Within r²SCAN, YScCSe [P63mc] (remark: doubtful: the gap is so narrow that the bands may be crossed or inverted) is found to have a calculated min. direct gap of 0.775 eV.
barium yttrium oxide (Ba2Y2O5) [C2/m, #12] was studied in HSE12, where its calculated min. direct gap equals 5.022 eV.